Crystal, Case, Theory, Remark, Shortest Sn–N bond length [Å], Longest Sn–N bond length [Å], Sn(adsorbate)-Co(surface) bond distance [Å], Sn(adsorbate)-Si(surface) bond distance [Å], Perpendicular height above the outermost heavy atom of the adsorbate-free substrate [Å]
"bare CoSi2(111), ending in a Si-Co-Si trilayer", "Sn atom (bonded to 4 N, and to Co and Si of the surface) of intact adsorbed Sn(NMe2)4, coverage 0.91 per nm²", r2SCAN+rVV10, "partly dissociated, with a bond stretched by over 18%; at best metastable, as a reacted form is lower", 2.07, 2.46, 2.59, 2.88, 2.0